First-principles data

vacancy of Sn beside a vacancy of S in free-standing monolayer 1T-SnS2 / r²SCAN+rVV10 with spin–orbit coupling (remark: one charge is never the lowest in HSE06 (negative U); such values missed their lab check) / transition level above valence band (0/-1) 2.10 eV / transition level below conduction band (0/-1) -0.15 eV / transition level relative to the vacuum level (0/-1) -5.01 eV
wurtzite indium mononitride, gallium-for-indium substitution (Ga_{In}) / HSE / distance from the Ga atom to its nearest neighbour, N (charge 0) 1.99 Å / displacement of the Ga atom from the lattice site (charge 0) 0.01 Å
the reaction Ti(NH)Cl2* → Ti(HCl)NCl* on N/Ti-terminated TiN(100) / harmonic transition-state theory on r²SCAN+rVV10//rev-vdW-DF2 (remark: the same calculation in rev-vdW-DF2 missed its lab check on barriers) / log10 of the forward rate constant in s⁻¹ (200 °C) -19.2 / log10 of the forward rate constant in s⁻¹ (300 °C) -13.5 / log10 of the forward rate constant in s⁻¹ (400 °C) -9.4 / log10 of the backward rate constant in s⁻¹ (300 °C) 12.2
chlorine-covered silicon (110) surface, reaction SiH4(g) + Cl* → H* + SiH3Cl(g) (exchange with a surface group; the two bonds swap partners) at a surface Si atom, 1.25 nm² slab cell / r²SCAN+rVV10 (remark: includes the strain of a crowded layer) / H-Si distance at the transition state (a bond that the reaction forms) 1.65 Å / Si-Cl distance at the transition state (a bond that the reaction forms) 2.28 Å / H-Si distance at the transition state (a bond that the reaction breaks) 1.84 Å / Si-Cl distance at the transition state (a bond that the reaction breaks) 2.23 Å / lower bound on the transition state's imaginary frequency 225 cm-1
zincblende gallium monophosphide in No. 216, interstitial silicon (Siᵢ) diffusion, path: the lowest for long-range travel, charge 0 / HSE (remark: not checked against measurements) / migration barrier 0.97 eV
monoclinic ScAl₇N₈ in No. 8, rhenium-for-scandium substitution (Re_{Sc}), ordered alloy / r²SCAN (remark: the spin is unsure) / local moment on the Re atom (charge +3, in its PAW sphere) 0.73 μB / local moment on the Re atom (charge +2, in its PAW sphere) 1.51 μB / local moment on the Re atom (charge +1, in its PAW sphere) 0.80 μB
orthorhombic YWC₂ in No. 62, r2SCAN-relaxed structure, b < a < c / r²SCAN / ballistic conductance per area (across the (001) plane) 0.361 ×10¹⁵ S/m² / ballistic conductance per area (across the (100) plane) 0.252 ×10¹⁵ S/m² / ballistic conductance per area (across the (010) plane) 0.405 ×10¹⁵ S/m² / ballistic conductance per area (across the (110) plane) 0.376 ×10¹⁵ S/m² / ballistic conductance per area (across the (101) plane) 0.294 ×10¹⁵ S/m² / ballistic conductance per area (across the (011) plane) 0.398 ×10¹⁵ S/m²
the aqueous cleavage of the Al-O bond of Al(OH)F(H2O)-OAl(OH)2(H2O) (a cluster model of Al2O3) by HF2⁻, 3 further explicit waters, etchant at 1 mol/L, a path on which the metal first binds the new group / r²SCAN-D4/SMD//B3LYP-D4 (remark: this method missed its lab check; the metal has fewer neighbors than in many solids, so may react far more easily than its film; the metal may hold too few waters; ωB97M-V's barriers on metals are below measured ones; forms with a further bridge, which can be much lower, were left out) / Gibbs energy barrier at 25 °C (largest rise from the reactants or any minimum reached first) 35.8 kJ/mol / log10 of the Eyring rate per bond in s⁻¹ (25 °C, 1 mol/L of etchant) 6.5
4H-carborundum, complex of a boron-for-carbon substitution and a nitrogen-for-carbon substitution (B_{C}–N_{C}), 4H polytype, charge +1, spin 1/2, on the hexagonal site of C and the quasi-cubic site of C, about C1 symmetry, nucleus: Si with 3 C at 1.87 to 1.90 Å and 1 B at 2.00 Å, 2.0 Å from the atom with the most spin / HSE (remark: the isotropic part lacks core polarization) / principal ²⁹Si hyperfine value (smallest in size) -2.26 MHz / principal ²⁹Si hyperfine value (middle in size) -3.88 MHz / principal ²⁹Si hyperfine value (largest in size) -67.8 MHz
(Ca, Ti)-codoped w-GaN with Ca on 16.7% and Ti on 16.7% of cation sites, 0 GPa, one Ga₃₂Ca₈Ti₈N₄₈ quasirandom supercell, spatially uniform +P to −P switching through P6_3/mmc / r²SCAN+rVV10 / volume per cation site (at the transition state) 23.72 Å³ / c/a ratio (at the transition state) 1.335 / calculated band gap (at the transition state) 1.18 eV
Cl* on hcp Ru(0001), one adsorbate per cell, surface unit cell of area 101 Å² / PBEsol + Boltzmann transport (remark: the same calculation in r2SCAN missed its lab check) / diffuseness 1 - p of electron scattering (share of drift momentum lost, 0 if specular) 0.165 / added resistivity times thickness per surface of a thick film 1.19 μΩ cm nm / diffuse-scattering cross-section per defect 13.2 Å² / rise in resistivity times thickness over the clean surface's, scaled to one defect per nm² 0.95 μΩ cm nm
m-HfO₂ (011) twin boundary / r²SCAN (remark: not checked against measurements; may depend on the cell's size) / grain boundary energy 0.724 J/m² / excess volume per area -0.14 Å
aqueous cleavage of the Ge-Ge bond of Ge(OGeH3)3-GeH3 (a cluster model of germanium under its native oxide) by OH⁻, associative pathway, 3 additional explicit waters, etchant concentration 1 mol/L / ωB97M-V/SMD//B3LYP-D4 (remark: this method missed its lab check) / electronic energy of the reactant complex relative to the separated reactants -42.9 kJ/mol / electronic energy of the first transition state relative to the separated reactants (Ge-O forms) -26.8 kJ/mol / electronic energy of the first intermediate relative to the separated reactants (adduct) -68.5 kJ/mol / electronic energy of the second transition state relative to the separated reactants (Ge-Ge breaks) -2.8 kJ/mol / electronic energy of the second intermediate relative to the separated reactants (with the bond broken and a new group on the center) -14.6 kJ/mol / electronic energy of the third transition state relative to the separated reactants (H transfer) 14.7 kJ/mol
P42/nmc Hf₀.₅Zr₀.₅O₂ containing 6.25 cation% La, 3.12 cation% Ti and compensating vacancies on 1.56% of O sites, stress-free, Zr₁₅Hf₁₄La₂TiO₆₃ SQS supercell, one configuration / GGA-PBEsol (remark: not checked against measurements) / shortest edge of the pseudocubic cell 5.095 Å / middle edge of the pseudocubic cell 5.115 Å / longest edge of the pseudocubic cell 5.180 Å
the aqueous cleavage of the Si-O bond of Si(OH)2F-OSiH3 (a cluster model of SiO2) by acid hydrolysis with H3O⁺, 4 further explicit waters, etchant at 1 mol/L, associative path / ωB97M-V/SMD//B3LYP-D4 (remark: this method missed its lab check; probably too high, as the hydronium must stay beside the bond) / electronic energy of the third intermediate relative to the separated reactants (adduct) -13.4 kJ/mol / electronic energy of the fourth transition state relative to the separated reactants (Si-O breaks) -6.2 kJ/mol / electronic energy of the product complex relative to the separated reactants -24.9 kJ/mol
gas-phase reaction ZrH(OMe)3 → ZrH(OMe)2 + OMe / a collision-limit estimate on PBE0-D3(BJ) (remark: not checked against measurements) / log10 of an upper bound on the high-pressure rate constant in s⁻¹ (200 °C) -33.3 / log10 of an upper bound on the high-pressure rate constant in s⁻¹ (300 °C) -24.1 / log10 of an upper bound on the high-pressure rate constant in s⁻¹ (400 °C) -17.6
amorphous indium zinc oxide with an atomic In:Zn ratio of 1:3, In atom (bonded to 6 O; to 5 O without the defect; 2.62 Å from the defect) at interstitial H (charge -1; as a hydroxyl; nearest metals Zn at 2.2 Å, Zn at 2.3 Å, In at 2.5 Å, In at 2.6 Å and In at 2.6 Å) / r²SCAN (remark: such values missed their lab check, which had only other elements; a learned potential made the glass; it may ionize in a larger cell; metals trap two of the electrons, and in HSE06 such forms are almost never as stable as charge +1; includes a lasting rearrangement of the glass) / quadrupole coupling C_Q of ¹¹⁵In 149 MHz / field-gradient asymmetry η 0.56
monoclinic hafnium zirconate in No. 7, complex of an aluminum-for-zirconium substitution and an oxygen monovacancy (Al_{Zr}–V_{O}), polar orthorhombic phase, Hf and Zr in alternate (001) planes, charge +2, spin 1/2, on the O site with 2 Hf and 2 Zr at a mean 2.19 Å, about C1 symmetry, nucleus: O with 1 Al at 1.98 Å, 1 Zr at 2.04 Å and 1 Hf at 2.14 Å, 2.41 Å from the atom with the most spin / HSE / principal ¹⁷O hyperfine value (smallest in size) -7.21 MHz / principal ¹⁷O hyperfine value (middle in size) -7.72 MHz / principal ¹⁷O hyperfine value (largest in size) -81.0 MHz / core-polarization part of the isotropic ¹⁷O hyperfine coupling 20.7 MHz
organosilicate glass (SiCOH) with CH2 as a quarter of its bridges (modelled as Si32C16O48H32), one HF molecule, at one cell's bottleneck, centred 2.26 Å from the nearest atom of the undisturbed glass, closest contact H to H 1.99 Å / transition-state theory on r²SCAN+rVV10 (remark: not checked against measurements; the glass is a bond-switching model; may hold only below about 10^2 Pa; uncertain by an order of magnitude or more; a real film may be far more permeable) / log10 of the permeability in mol/(m s Pa) (that cell's, dilute gas, 25 °C) -9.6
Mo((CH3)3CN)2(N(CH3)2)2 adsorbed on Mo(110) precovered with 3.4 N(CH3)2 per nm², simulation cell of 1.75 nm² in the surface plane / optB88-vdW//rev-vdW-DF2 (remark: a rough estimate, and no saddle) / energy to press the molecule through the layer, relative to the gas 0.11 eV
Cu in Fm-3m, Ru-H pair (Ru on Cu's site and interstitial H), 108-site supercell, 4.01 Å apart, sharing 1 host neighbour, H beside 6 Cu / PBEsol on rescaled r²SCAN geometries (remark: not checked against measurements) / binding energy (positive if they attract) 0.037 eV
(101) surface of α-cristobalite SiO₂ with a single-silanol density of 4.9 nm⁻², surface O atom (bonded to H and Si, and to Hf of the adsorbate; level with the adsorbate-free surface's top heavy atom) beside the adsorbed product of the step Hf-O-H* + LaCp3 → Hf-O-La(C5H5)2* + CpH (earlier: HfCl4 binds at O-H and loses Cl as HCl, then H2O replaces the grafted group's Cl with OH, releasing HCl (three times)), surface coverage 0.61 nm⁻² / r²SCAN+rVV10 (remark: the product may have lower forms) / bond length O-H 0.97 Å / bond length O-Si 1.67 Å / bond length O-Hf (to the adsorbate) 2.29 Å
wurtzite aluminium nitride, complex of a silicon-for-aluminum substitution and an aluminum monovacancy (Si_{Al}–V_{Al}), lowest formation energy configuration for each q / HSE (remark: not checked against measurements) / change in formation energy at a hydrostatic volume change of -1.5% (charge -2, Fermi level at the valence band top) 28 meV / change in formation energy at a hydrostatic volume change of +1.5% (charge -2, Fermi level at the valence band top) -43 meV / change in formation energy at -2% biaxial strain in the (001) plane (charge -2, Fermi level at the valence band top) 500 meV / change in formation energy at +2% biaxial strain in the (001) plane (charge -2, Fermi level at the valence band top) -657 meV / change in formation energy at -1% strain under uniaxial stress along [100] in the most favourable orientation (charge -2, Fermi level at the valence band top) 94 meV / change in formation energy at +1% strain under uniaxial stress along [100] in the most favourable orientation (charge -2, Fermi level at the valence band top) -136 meV
Ir in Fm-3m, free-standing 1.09 nm thick (110) film, 8 atomic layers, with 9.5 Cl atoms/nm² adsorbed in an ordered layer on the top face / RPBE on rescaled r²SCAN geometries (remark: not checked against measurements; the adsorbed atoms are so close that they probably repel and overlap) / adsorption energy per Cl atom (against ½ Cl2, negative if bound, without zero-point energy) -1.24 eV